We ran DFT-HSE06 on SnNiAg$_{2}$ (space group P4/nmm) (remark: doubtful: it relaxed to a cell whose proportions differ from the given one's by over 8%) and found that its calculated band gap is 0.00 eV.
When Mo$_{2}$AgLuO$_{8}$ (space group P-3m1) is calculated with AM05, the calculated band gap is 3.38 eV. Experiment gives Mo2AgLuO8 (scheelite-type, I41/a) a band gap of 3.08 eV.